{"formula": "amorphous InGaZnO4", "case": "O atom (of a hydroxyl; neighbours In at 2.24 Å (which has 5 O), In at 2.28 Å (6 O), In at 2.40 Å (5 O); H at 0.973 Å; 0.97 Å from the defect) at interstitial H (charge -1; as a hydroxyl; nearest metals Zn at 2.4 Å, Zn at 2.6 Å, In at 2.8 Å, In at 2.8 Å and In at 2.9 Å)", "xc": "HSE06 ΔSCF on r2SCAN geometries", "remark": "a learned potential made the glass; it may ionize in a larger cell; metals trap two of the electrons, and in HSE06 such forms are almost never as stable as charge +1; without the cell's charged background, about 0.2 eV higher per unit of positive charge", "O 1s core-level shift (CLS) from the mean O binding energy in the pristine film [eV]": 0.77}
{"formula": "HfO2/nitrided SiO2/Si(001)", "case": "O atom (bonded to 3 Hf at 2.02 to 2.19 Å; 2.0 Å into the amorphous HfO2 from the SiO2/HfO2 interface nearest the channel's upper face) in a stack", "xc": "r2SCAN ΔSCF on HSE06 geometries", "remark": "atoms' shifts narrowly missed their lab check; one small model of the interface; includes this model's interface dipole", "O 1s binding energy shift with respect to the average peak position within the amorphous SiO2 on the upper surface of the channel [eV]": -1.33}
{"formula": "α-cristobalite SiO2(101) with 4.9 single silanols per nm²", "case": "O atom (in a molecule with no bond to the surface; bonded to P; accepting 2 H bonds from O) of intact adsorbed BuPO3H2, coverage 0.61 per nm²", "xc": "r2SCAN ΔSCF on r2SCAN+rVV10 geometries", "remark": "not checked against measurements", "core-level O 1s binding-energy shift (relative to O bonded to P in gaseous BuPO3H2) [eV]": 0.20, "initial-state part of the O 1s shift (relative to O bonded to P in gaseous BuPO3H2) [eV]": 1.08, "final-state (screening) part of the O 1s shift (relative to O bonded to P in gaseous BuPO3H2) [eV]": -0.88}
{"formula": "amorphous HfO2 on amorphous InGa3Zn2O8", "case": "O atom (bonded to 2 Ga at 1.81 to 1.88 Å and 1 Zn at 1.93 Å; 3.2 Å from the defect's centre; 5.6 Å into the amorphous InGa3Zn2O8 from the interface) at an O vacancy with added N (charge -1; 6.2 Å into the amorphous InGa3Zn2O8 from the interface) in a stack", "xc": "PBEsol ΔSCF on HSE06 geometries", "remark": "atoms' shifts narrowly missed their lab check; one small model of the interface; includes a wider rearrangement of the stack", "oxygen 1s binding energy minus its average over the interior of the amorphous InGa3Zn2O8 lacking the defect [eV]": -0.32, "O 1s core-level shift in the initial-state approximation, relative to the average for atoms inside the amorphous InGa3Zn2O8 in the absence of the defect [eV]": -0.49, "core-hole screening part of the oxygen 1s XPS peak shift from the mean position inside the defect-free amorphous InGa3Zn2O8 layer [eV]": 0.17}
{"formula": "In-Ga-Zn oxide (amorphous, 2:2:1 metal atomic ratio)", "case": "O atom (neighbours Ga at 1.84 Å (which has 4 O), Ga at 1.90 Å (5 O), In at 2.34 Å (6 O)), quenched sample no. 1, free of defects", "xc": "r2SCAN ΔSCF", "remark": "not checked against measurements; a learned potential made the glass", "O 1s core-level shift (CLS) from the mean O binding energy in the pristine film [eV]": 0.44}
{"formula": "amorphous In-Ga oxide (In:Ga = 1:5)", "case": "O atom (of a hydroxyl; neighbours Ga at 1.86 Å (which has 4 O), Ga at 1.96 Å (5 O); H at 0.982 Å; 0.98 Å from the defect) at interstitial H (charge +1; as a hydroxyl; nearest metals Ga at 2.3 Å, Ga at 2.4 Å, Ga at 2.5 Å, Ga at 2.8 Å and Ga at 3.4 Å)", "xc": "HSE06 ΔSCF on r2SCAN geometries", "remark": "a learned potential made the glass; includes a lasting rearrangement of the glass; without the cell's charged background, about 0.2 eV higher per unit of positive charge", "O 1s core-level shift (CLS) from the mean O binding energy in the pristine film [eV]": 1.37}
{"formula": "indium gallium oxide (amorphous, 1 In per 1 Ga)", "case": "O atom (of a hydroxyl; neighbours Ga at 1.88 Å (which has 4 O), Ga at 1.96 Å (6 O); H at 1.002 Å; 1.0 Å from the defect) at interstitial H (charge -1; as a hydroxyl; nearest metals Ga at 2.4 Å, Ga at 2.4 Å, Ga at 2.6 Å, In at 2.9 Å and In at 3.1 Å)", "xc": "HSE06 ΔSCF on r2SCAN geometries", "remark": "a learned potential made the glass; it may ionize in a larger cell; metals trap two of the electrons, and in HSE06 such forms are almost never as stable as charge +1; includes a lasting rearrangement of the glass; without the cell's charged background, about 0.2 eV higher per unit of positive charge", "O 1s core-level shift (CLS) from the mean O binding energy in the pristine film [eV]": 0.99}
{"formula": "In-Ga-Zn oxide (amorphous, 1:1:2 metal atomic ratio)", "case": "O atom (of a hydroxyl; neighbours In at 2.12 Å (which has 5 O), In at 2.17 Å (5 O); H at 0.981 Å; 0.98 Å from the defect) at interstitial H (charge -1; as a hydroxyl; nearest metals In at 2.5 Å, In at 2.6 Å, In at 2.8 Å, Zn at 2.8 Å and Ga at 3.0 Å)", "xc": "HSE06 ΔSCF on r2SCAN geometries", "remark": "a learned potential made the glass; metals trap two of the electrons, and in HSE06 such forms are almost never as stable as charge +1; includes a lasting rearrangement of the glass; without the cell's charged background, about 0.2 eV higher per unit of positive charge", "O 1s core-level shift (CLS) from the mean O binding energy in the pristine film [eV]": 1.03}
{"formula": "amorphous HfO2 on amorphous InGaZnO4", "case": "O atom (bonded to 2 Zn at 1.85 to 1.89 Å and 1 In at 2.01 Å; 2.8 Å from the defect's centre; 0.2 Å into the amorphous InGaZnO4 from the interface) at an O vacancy with added F (charge +1; 2.6 Å into the amorphous InGaZnO4 from the interface) in a stack", "xc": "r2SCAN ΔSCF on HSE06 geometries", "remark": "atoms' shifts narrowly missed their lab check; one small model of the interface; includes a wider rearrangement of the stack", "oxygen 1s binding energy minus its average over the interior of the amorphous InGaZnO4 lacking the defect [eV]": -0.37}
{"formula": "SiO2 on Si(001) (model 2)", "case": "O atom (bonded to 2 Si at 1.65 to 1.75 Å with an angle of 142°; 2.5 Å from the defect's centre; 2.1 Å into the Si from the interface) at a regular Si-Si bond with added H (charge -1; 1.6 Å into the Si from the interface) in a stack", "xc": "r2SCAN ΔSCF on HSE06 geometries", "remark": "atoms' shifts narrowly missed their lab check; one small model of the interface", "O 1s binding energy shift with respect to the same atom without the defect [eV]": -1.17}
{"formula": "sinoite (Si2N2O)", "case": "complex formed by an O antisite on the N site and a missing N atom, charge 0, atom: O with 2 Si at 1.64 to 1.66 Å, part of the defect", "xc": "r2SCAN ΔSCF", "remark": "such values missed their lab check", "O 1s core-level shift (CLS) referenced to the ideal bulk crystal [eV]": 0.35, "initial-state contribution to the O 1s core-level shift relative to the perfect crystal [eV]": 0.44, "final-state contribution to the O 1s core-level shift relative to the perfect crystal [eV]": -0.09}
{"formula": "α-Al2O3", "sg": "R-3c, rhombohedral", "case": "complex formed by Mg at the Al position and a missing O atom, charge +1, atom: O with 3 Al at 1.80 to 1.95 Å and 1 Mg at 1.91 Å, 1.9 Å from the defect", "xc": "r2SCAN ΔSCF", "remark": "such values missed their lab check", "O 1s core-level shift (CLS) referenced to the ideal bulk crystal [eV]": -0.17, "initial-state contribution to the O 1s core-level shift relative to the perfect crystal [eV]": -0.25, "final-state contribution to the O 1s core-level shift relative to the perfect crystal [eV]": 0.08}